First-principles data

NdCoO3 in R-3c was studied in r2SCAN meta-GGA, where its density equals 7.81 g/cm³. In the lab, NdCoO3 (perovskite, Pnma) shows a density of 7.738 g/cm³ (from unit-cell volume).
CaCdIn6 in Fm-3m was studied in GGA-PBEsol, where its density equals 7.06 g/cm³ and its states at Fermi level equals 0.47 per eV per atom.
Within r2SCAN meta-GGA, ordered CuGa0.5Al0.5Se2 in I-4, tetragonal is found to have a density of 5.16 g/cm³, an energy above competing phases of 1 meV/atom and a cohesive energy of 3.70 eV/atom.
TaNiH in Cmc2_1, orthorhombic was studied in r2SCAN meta-GGA, where its density equals 12.79 g/cm³, its cohesive energy equals 5.13 eV/atom and its states at Fermi level equals 0.652 per eV per atom.
Within r2SCAN meta-GGA, InPb in I41/amd is found to have a density of 9.23 g/cm³, a cohesive energy of 2.59 eV/atom and a states at Fermi level of 0.46 per eV per atom.
Zn2BrF3 in P2_1, monoclinic was studied in r2SCAN meta-GGA, where its density equals 4.26 g/cm³, its energy above competing phases equals 95 meV/atom and its cohesive energy equals 3.26 eV/atom.
PbYO2Cl in I4mm, tetragonal was studied in r2SCAN meta-GGA, where its density equals 6.17 g/cm³.
Within r2SCAN meta-GGA, BeWN2 in P6_3mc, hexagonal is found to have a density of 10.35 g/cm³, an energy above competing phases of -92 meV/atom and a cohesive energy of 6.25 eV/atom.
Ho9Ti6TaO28 in R-3m was studied in r2SCAN meta-GGA, where its density equals 7.60 g/cm³ and its energy above competing phases equals 37 meV/atom.
LaIr2B2 in Fddd, orthorhombic was studied in r2SCAN+rVV10, where its density equals 11.90 g/cm³, its energy above competing phases equals -54 meV/atom, its cohesive energy equals 7.23 eV/atom and its states at Fermi level equals 0.41 per eV per atom.
Within r2SCAN+rVV10, Ag2Te3 in C2, monoclinic is found to have a density of 7.04 g/cm³, an energy above competing phases of 26 meV/atom and a cohesive energy of 2.79 eV/atom.
Within r2SCAN meta-GGA, Nd8Ti9O24S6 in C2/m is found to have a density of 5.16 g/cm³ and an energy above competing phases of 43 meV/atom.